DFT results

1. rhombohedral GdLiS2 (R-3m): revPBE0 net magnetic moment 1.75 μB/atom
2. tetragonal La5As4Bi (I4/mmm), -3% uniaxial strain along [110]: SevenNet-0 (machine-learned potential) volume 30.5 Å³/atom
3. rhombohedral ScTi2FeO6 (R3): SevenNet-l3i5 (machine-learned potential) shear modulus (Hill average) 36.30 GPa, Young's modulus (Hill average) 101.7 GPa, elastic constant C11 259.4 GPa, elastic constant C12 152.6 GPa, elastic constant C13 127.8 GPa, elastic constant C33 208.6 GPa
4. monoclinic Rb2AgTlF6 (C2/m), +1% uniaxial strain along [100]: DFT-PBEsol mean electron effective mass 0.51 m_e
5. tetragonal Hf5Cd4Al (P4/mmm): DFT (r2SCAN) volume 20.3 Å³/atom
6. tetragonal CaFePdGe2 (I-4m2): PET-OMat-S (machine-learned potential) (remark: not the ground state) elastic constant C44 45.37 GPa, Poisson's ratio (Hill average) 0.252, longitudinal speed of sound in a polycrystal 4.391 km/s, transverse speed of sound in a polycrystal 2.527 km/s, elastic Debye temperature 319.4 K
7. Sc3Ag3VSe8 (R-3m): PBEsol+DMFT largest lasting moment of a d shell in the paramagnet 1.657 μB, largest instantaneous moment of a d shell 2.212 μB, mass enhancement of the quasiparticles 2.572
8. tetragonal Sr2Pd4ZnGe3 (P-4m2), on the lattice of Sr2Pd4ZnSi3: DFT (r2SCAN) mean distance to the nearest neighbour 2.642 Å, mean distance from the Ge site to its first shell of neighbours 2.499 Å
9. trigonal Rh3Zn2Sb (P-3m1), -2.4% uniaxial strain along [11-20]: HSE12s calculated band gap 0.00 eV
10. tetragonal Ti4CoAu (P4/mmm): vdW-DF-cx density of states within about 0.2 eV of the Fermi level 0.652 states/eV per atom, spin polarisation near the Fermi level -2.60 %, largest spin moment on one atom 0.444 μB
11. orthorhombic Mo2VReS8 (Imm2), -1.2% biaxial strain in the (010) plane: rev-vdW-DF2 hole mass (harmonic mean over directions) 0.981 m_e, energy relative to the unstrained cell 4.568 meV/atom, mean in-plane stress, positive in tension -3.394 GPa
12. L10 TiRh, +1% biaxial strain in the (001) plane: r2SCAN+rVV10 (remark: doubtful) energy relative to the unstrained cell 1.786 meV/atom
13. orthorhombic In3Ga2As3Sb2 (Imm2): DFT (r2SCAN) formation energy -0.29 eV/atom
14. triclinic C26H34N4 (P-1): PBE0 calculated smallest direct gap 3.147 eV
15. tetragonal SrCuSeF (P4/nmm), -1.5% biaxial strain in the (001) plane: DFT-PBEsol mean electron effective mass 0.24 m_e
16. trigonal VMoSi3C5 (P3m1): WC calculated band gap 0.00 eV